According to r2SCAN+rVV10, H2 adsorbed on a full inhibitor layer of aniline (bound by aniline → C6H6N* + ½ H2; 2.6 per nm²) on clean Mo(110) (A = 1.54 nm² per cell) (remark: this method missed its lab check on layers' densities and losses) has a molecular adsorption energy (negative if bound) of -0.06 eV.